Within DFT (PBE), the (110) surface of CoCuAl2 (P4/mmm) (4.0 Å film) is found to have a density of states within about 0.2 eV of the Fermi level of 0.652 states/eV per atom, a spin polarisation near the Fermi level of -30.90 % and a largest spin moment on one atom of 0.623 μB.
Within DFT (PBEsol), the (10-10) surface of δ′-NbN (P63/mmc) (7.5 Å film) is found to have a work function of 4.19 eV. When NbN (phase not stated) is measured, the work function is 3.92 eV.